DFT results

- amorphous In-Zn mixed oxide with a molar In-to-Zn ratio of 1:3, Zn atom (bonded to 3 O; to 4 O without the defect; 1.77 Å from the defect) at an O vacancy holding one H (charge -1; as H on metal; the missing O was bonded to 1 In and 3 Zn; nearest metals In at 1.4 Å, Zn at 1.8 Å, Zn at 2.1 Å, Zn at 2.7 Å and Zn at 3.3 Å): HSE06 on r²SCAN geometries (remark: such values missed their lab check; a learned potential made the glass; it may ionize in a larger cell; metals trap two of the electrons, and in HSE06 such forms are almost never as stable as charge +1; the sign means little, as η is near 1) quadrupole coupling C_Q of ⁶⁷Zn -15.2 MHz
- amorphous In-Ga mixed oxide with a molar In-to-Ga ratio of 1:1, O atom (bonded to 3 In and 1 Ga; 3.37 Å from the defect) at interstitial H (charge +1; as a hydroxyl; nearest metals Ga at 2.4 Å, In at 2.7 Å, Ga at 2.8 Å, In at 2.9 Å and In at 3.1 Å): r2SCAN meta-GGA (remark: such values missed their lab check; a learned potential made the glass; includes a lasting rearrangement of the glass) quadrupole coupling C_Q of ¹⁷O 1.79 MHz, field-gradient asymmetry η 0.36
- amorphous In-Ga mixed oxide with a molar In-to-Ga ratio of 1:5, metal with a share of the trapped electrons at an O vacancy (charge 0): HSE06 ΔSCF on r²SCAN geometries (remark: not checked against measurements; a learned potential made the glass) core-level In 3d binding-energy shift (relative to its element's mean in the defect-free film, mean over 4 sites where that is In) -0.46 eV, core-level In 3d binding-energy shift (relative to its element's mean in the defect-free film, lowest of 4 sites where that is In) -0.75 eV, core-level In 3d binding-energy shift (relative to its element's mean in the defect-free film, highest of 4 sites where that is In) -0.10 eV, scatter (1σ) of the core-level In 3d binding-energy shift (over 4 sites where that is In) 0.27 eV
- OSG (SiCOH) with a Si-CH2-Si to Si-O-Si ratio of 1:3 (Si32C16O48H32 cell), reaction Si-C + H2 → Si-H + H-C of one molecule with one Si-C bond, reactant complex at a single typical site: bond length 1.88 Å, Si under attack with 2 O and 2 C neighbors, departing C with 2 H and 2 Si neighbors at 107°, 108° and 118° to the bond: r²SCAN+rVV10 (remark: the glass is a bond-switching model) Bader charge of the attacked Si 3.03 e, Bader charge of the leaving C -1.45 e, Bader charge of the molecule's attacking H 0.01 e, Bader charge of the transferred H -0.01 e
- reaction Ru(CH3)Cp(CO)2* → Ru(CH3)Cp(CO)* + CO* on Ru(0001): rev-vdW-DF2 (remark: this method puts whole depositions too far uphill) reaction energy (each species adsorbed separately) -0.52 eV
- clean W(100) surface, one impact of a neutral 15 eV He atom, perpendicular impact on a slab at 0 K, lateral offsets of 1.18 and 1.79 Å from two uppermost W atoms, depth positive below the highest host atom and negative above: r²SCAN molecular dynamics (remark: one trajectory, not a mean) gain in potential energy (at 95.6 fs) 0.85 eV
- 4H-SiC, Cu-for-Si substitution (CuSi), at the h site of Si, total magnetic moment 3 μ_B for q = 0 and 2 μ_B for q = -1: DD-r²SCAN (remark: such values missed their lab check) relaxation energy (charge 0, from the geometry of charge -1) 0.27 eV, Huang Rhys factor (charge 0, from the geometry of charge -1) 4.5, effective phonon energy (charge 0, along the 0/-1 configuration coordinate) 49 meV, relaxation energy (charge -1, from the geometry of charge 0) 0.28 eV, Huang Rhys factor (charge -1, from the geometry of charge 0) 4.4, effective phonon energy (charge -1, along the 0/-1 configuration coordinate) 51 meV
- ruthenium silicide RuSi [No. 221], B hopping between interstitial positions: RPBE on rescaled r²SCAN geometries (remark: not checked against measurements) migration barrier for diffusion in three dimensions (without zero-point energy) 1.49 eV, migration barrier for diffusion in three dimensions (with zero-point energy from r2SCAN) 1.45 eV
- the Pd3Si-terminated Fe2P-type Pd2Si(0001) / 4 atomic planes of hcp Ru(0001) / Pd3Si-terminated Fe2P-type Pd2Si(0001) junction, listed from the bottom up, matched at 3:19:3 surface cells, strained by up to 3.3%, each crystal's close-packed rows turned from the last one's by 3° then 3°, the two leads aligned: r2SCAN meta-GGA (remark: this method missed its lab check; an idealized interface; a lower structure may exist) work of adhesion (between the Ru and the upper Pd2Si) 3.04 J/m²
- molybdenum silicide MoSi2 [No. 139], freestanding 0.68-nm-thick (110)-oriented thin film, slab of 3 atomic layers, ordered N adlayer (5.6 atoms/nm²) on the top surface, 300 K, transport along [1-1-1]: r2SCAN meta-GGA (remark: not checked against measurements) ballistic conductance per width (Fermi level shifted by -0.2 eV) 3.89 G₀/nm, ballistic conductance per width (Fermi level shifted by -0.1 eV) 4.32 G₀/nm, ballistic conductance per width (Fermi level shifted by +0.1 eV) 3.20 G₀/nm, ballistic conductance per width (Fermi level shifted by +0.2 eV) 2.74 G₀/nm
- reaction of NH2O⁻(aq) with the low-k SiOCH model cluster Si(OSiH3)3-CH3 that cleaves the Si–C bond, 3 additional explicit H₂O, etchant at 1 mol L⁻¹, associative reaction path: B3LYP-D4/C-PCM (remark: this method missed its lab check; B3LYP-D4 and ωB97M-V disagree, so the saddle may be misplaced) Gibbs energy rise at 25 °C (between the two points that set ωB97M-V's barrier) 159.6 kJ/mol
- reduced-density amorphous InGaZnO4 (ρ = 4.75 g cm⁻³), In atom (with a share of the trapped electrons; neighbours O at 2.11 and 2.21 Å; nearest metal Zn at 2.66 Å; 2.28 Å from the defect) at an O vacancy holding one H (charge -1; as H on metal; the missing O was bonded to 2 In and 1 Zn; nearest metals Zn at 1.8 Å, In at 2.3 Å, In at 2.3 Å, Ga at 3.2 Å and Ga at 3.7 Å): r2SCAN meta-GGA (remark: not checked against measurements; a learned potential made the glass; metals trap two of the electrons, and in HSE06 such forms are almost never as stable as charge +1; without the cell's charged background, about 0.2 eV higher per unit of positive charge; with the core hole its sign may differ) initial-state In 1s binding-energy shift (relative to its element's mean in the defect-free film) 0.34 eV, initial-state In 1s binding-energy shift (relative to the same atom without the defect) -0.01 eV